crystal  system  method  remark  energy to press the molecule through the layer, relative to the gas [eV]
AlH(CH$_3$)$_2$(ads) on (Al,Co)-terminated CoAl(110) with CH$_3$(ads) already present at 6.6 nm⁻²  surface cell area 0.91 nm²  RPBE//rev-vdW-DF2  a rough estimate, and no saddle  0.84
Rh(MeCp)(chd) adsorbed on Rh(211) precovered with 7.9 NH per nm²  1.78 nm² cell, chd: 1,3-cyclohexadiene  RPBE//rev-vdW-DF2  a rough estimate, and no saddle  1.75